Simulation summary

r²SCAN predicts that Co1 Hf2 Mn3 (R-3m) (remark: the magnetic order is undecided) has a magnetic moment per atom of 1.3 μB/atom.
r²SCAN gives the (11-1) surface of Cd6BeNiCr16S32 (Cm) (remark: may be polar) a surface formation energy of 1.0 J/m².
r2SCAN+U gives Ag1 Cr1 Cu1 Fe1 O4 (Pmm2) an average volume per atom of 12 Å^3/atom.
r²SCAN predicts that Fe3 Si1 Sn1 (P4/nmm) has a ΔH_f of -0.1 eV atom⁻¹.
r²SCAN predicts that Al1 B4 Cr4 (Immm) (non-spin-polarized) has a ΔH_f of -0.4 eV atom⁻¹.
r²SCAN gives Cr2WO7 (Cm) a ΔH_f of -1.9 eV atom⁻¹.
r²SCAN predicts that B8 Mo3 Ti1 (R3m) has a magnetic moment per atom of 0.0 μB/atom.
r2SCAN+rVV10 gives Rb12GaGe4TaS18 (Cm) an average volume per atom of 30 Å^3/atom.
r²SCAN gives O1 Ru1 Ti2 (Cmcm) a max. atomic moment of 0.28 μB, a μ_0M_s of 0.00 T, a magnitude of the spin polarization at the Fermi level of 0.00 % and a lowest energy among non-FM spin configurations, referenced to FM of -6 meV per magnetic atom.
r2SCAN+rVV10 gives GeSiN2S (C2) a ΔH_f of -0.7 eV atom⁻¹.
r2SCAN+rVV10 gives Cu3Ga2P4 (R3m) a magnetic moment per atom of 0.0 μB/atom.
r²SCAN predicts that Co3 Ga2 Mn1 (Cmmm) has an incompressibility of 169 GPa.
r²SCAN predicts that Cr7MnSi16 (P4/mmm) has a shear modulus of 184.4 GPa and a Young's modulus of elasticity of 429 GPa.
r²SCAN predicts that Ca2MoCu (Immm) has a density of 3.70 g cm⁻³, a signed distance to the hull of all other phases (positive above) of 62 meV per atom, an E_coh of 3.42 eV atom⁻¹ and an electronic DOS g(E_F) of 0.62 per eV per atom.
r²SCAN predicts that AgGaO2 (Pna21) has a ΔH_f of -1.3 eV atom⁻¹.
When ZnO (wurtzite, P63mc) is measured, the band gap is 3.2 eV. HSE06 predicts that BCT-ZnO has a calculated minimum direct energy gap of 2.56 eV.